When lead hafnium titanium oxide (Pb3HfTi2O9) (space group No. 65) is calculated with GGA-PBEsol, the electron effective mass is 0.71 electron masses. We ran GGA-PBE on silicon dioxide (space group No. 15) (-2.25% biaxial strain in the (001) plane) and found that its electron effective mass is 0.53 electron masses. As measured, SiO2 (amorphous) has an electron mass of 0.5 m_e (film, tunnelling effective mass, thermally grown thin oxide, Fowler-Nordheim tunnelling).